First-principles data

CaBi2 [Cmcm, #63]
functional: r2SCAN+rVV10
E_f: -0.6 eV/atom

BiScIn2S6 [P2_1/m, #11]
functional: r2SCAN+rVV10
E_f: -1.0 eV/atom

BaAg2Au4 [I4/mmm]
functional: r2SCAN
E_f: -0.4 eV/atom

LaBe3P3 [Pnma]
functional: r2SCAN
E_f: -0.8 eV/atom